DFT results

At the r2SCAN+SOC level, a neutral Hf vacancy (site 2 of 3) in Hf3Zr2CN4 (R3m) (30-atom cell) shows a density of states N(E) averaged over approximately EF ± 0.4 eV of 0.229 states/eV per atom.

At the r2SCAN+rVV10 level, Cr substituting for V in Ta2V3Mo (R-3m) (1 in 12) shows an energy of substitution of 0.27 eV.